Simulation summary

crystal & system & functional & remark & result \\
\hline
Mo(110), with half a layer of O in threefold hollows (2×1) & C atom (in C9H24N3Zr; bonded to 2 H, N, C and Zr) of reacted Zr(NEtMe)4 (split into C9H24N3Zr (on Mo and O) and C3H8N (on Mo)), coverage 0.55 per nm² & r2SCAN ΔSCF on r2SCAN+rVV10 geometries & its lab check passed, but had no case like this; other products may be lower & C 1s BE (vs. EF, one-point calibration to experiment) 285.92 eV \\
hydroxyl-terminated α-Al2O3(0001) at a bridging OH coverage of 15.3 nm⁻² & C atom (in C4H10AlO2; bonded to H, O and 2 C) of the adsorbed product of the step O-AlMe(OiPr)* + H2O2 → O-Al(OMe)(OiPr)* + H2O (earlier: AlMe2(OiPr) monomer binds at O-H and loses Me as CH4), at a coverage of 0.73/nm² & PBEsol ΔSCF on r2SCAN+rVV10 geometries & its lab check passed, but had no case like this; the product may have lower forms & C 1s binding energy (referenced to the vacuum level of the adsorbate-free surface, calibrated to one measured line) 290.14 eV \\
bare (10-10) facet of hexagonal wurtzite ZnO & C atom (bonded to 3 H and O) of intact adsorbed MeOH, at a coverage of 0.75/nm² & r2SCAN ΔSCF on r2SCAN+rVV10 geometries & - & C 1s binding energy (referenced to the vacuum level of the adsorbate-free surface, calibrated to one measured line) 291.81 eV \\
bare r-TiO2(110) (rutile phase) & C atom (in C2H5; bonded to 2 H and C, and to Ti of the surface) of the adsorbed product of the step ZnEt2 → ZnEt* + Et*, at a coverage of 0.87/nm² & PBEsol ΔSCF on r2SCAN+rVV10 geometries & its lab check passed, but had no case like this; the product may have lower forms & C 1s binding energy (referenced to the vacuum level of the adsorbate-free surface, calibrated to one measured line) 288.73 eV \\
2×1-reconstructed Si(100) slab with both atoms of every dimer singly F-terminated & C atom (in C6H15O3Si; bonded to 2 H, O and C; one of 3 alike) of reacted Si(OEt)4 (split into C6H15FO3Si (with F from the slab, with no bond to the surface) and C2H5O (on Si)), at a coverage of 0.85/nm² & HSE06 ΔSCF on r2SCAN+rVV10 geometries & its lab check passed, but had no case like this; other products may be lower & C 1s binding energy (referenced to the vacuum level of the adsorbate-free surface, calibrated to one measured line) 292.10 eV \\
hydroxylated monoclinic ZrO2(-111) surface (4.5 bridging OH/nm²) & C atom (bonded to H, 2 C and Co; one of 5 alike) of intact adsorbed CoCp(CO)2, at a coverage of 0.75/nm² & HSE06 ΔSCF on r2SCAN+rVV10 geometries & its lab check passed, but had no case like this & C 1s binding energy (referenced to the vacuum level of the adsorbate-free surface, calibrated to one measured line) 290.38 eV \\
clean Ge(100)-p(2×2) surface with asymmetric dimers & C atom (in CH3; bonded to 3 H, and to Ge of the surface) of the adsorbed product of the step AlMe3 → AlMe2* + Me*, at a coverage of 0.78/nm² & HSE06 ΔSCF on r2SCAN+rVV10 geometries & its lab check passed, but had no case like this; the product may have lower forms & C 1s binding energy (referenced to the vacuum level of the adsorbate-free surface, calibrated to one measured line) 288.57 eV \\
dried a-SiO2 slab with a free OH coverage of 1.4 nm⁻² and strained Si exposed at the surface & C atom (bonded to 3 H and Hf) of intact adsorbed HfCp2Me2, at a coverage of 0.69/nm² & HSE06 ΔSCF on r2SCAN+rVV10 geometries & its lab check passed, but had no case like this; one small patch, and a learned potential made the glass; the surface is metastable, as it has a lower form; partly dissociated, with a bond stretched by over 18%; at best metastable, as a reacted form is lower & C 1s binding energy (referenced to the vacuum level of the adsorbate-free surface, calibrated to one measured line) 290.06 eV \\
amorphous HfO2 with 6.7 OH per nm² & C atom (in C12H33HfN4; bonded to 3 H and C; one of 4 alike) of reacted Hf(NEtMe)4 (turned into C12H33HfN4 (with H from the slab, on O)), coverage 0.42 per nm² & HSE06 ΔSCF on r2SCAN+rVV10 geometries & its lab check passed, but had no case like this; one small patch, and a learned potential made the glass; other products may be lower & C 1s binding energy (referenced to the vacuum level of the adsorbate-free surface, calibrated to one measured line) 289.37 eV \\
bare Si0.5Ge0.5(100) in the p(2×2) buckled-dimer reconstruction & C atom (in C8H13Pt; bonded to 3 H and Pt; C-Pt 2.01 Å) of reacted Pt(MeCp)Me3 (split into C8H13Pt (on Ge and Si) and CH3 (on Si)), at a coverage of 0.82/nm² & PBEsol ΔSCF on r2SCAN+rVV10 geometries & its lab check passed, but had no case like this; one random arrangement of the alloy; other products may be lower; less sure, as electrons probably drifted into a level that the hole pulls down & C 1s binding energy (referenced to the vacuum level of the adsorbate-free surface, calibrated to one measured line) 289.34 eV \\
bare Pd(111) & C atom (bonded to 2 H, C and S) of intact adsorbed EtSH, coverage 0.95 per nm² & PBEsol ΔSCF on r2SCAN+rVV10 geometries & its lab check passed, but had no case like this & C 1s BE (vs. EF, one-point calibration to experiment) 284.91 eV \\
adsorbate-free β-Ga2O3(010) & C atom (bonded to 3 F and C; C-F 1.32 to 1.41 Å, C-C 1.50 Å) of intact adsorbed hexafluoroacetylacetone (enol), at a coverage of 0.73/nm² & HSE06 ΔSCF on r2SCAN+rVV10 geometries & its lab check passed, but had no case like this; the surface is metastable, as it has a lower form; at best metastable, as a reacted form is lower; a bond of the surface opens; less sure, as electrons probably drifted into a level that the hole pulls down & C 1s binding energy (referenced to the vacuum level of the adsorbate-free surface, calibrated to one measured line) 298.94 eV \\
adsorbate-free β-Si3N4(10-10) & C atom (in a molecule with no bond to the surface; bonded to 3 H and Ga; C-Ga 1.92 Å) of intact adsorbed GaMe3, at a coverage of 0.76/nm² & HSE06 ΔSCF on r2SCAN+rVV10 geometries & its lab check passed, but had no case like this; partly dissociated, with a bond stretched by over 18%; at best metastable, as a reacted form is lower; less sure, as electrons probably drifted into a level that the hole pulls down; a charge-transfer final state, so the main line may lie higher & C 1s binding energy (referenced to the vacuum level of the adsorbate-free surface, calibrated to one measured line) 292.03 eV \\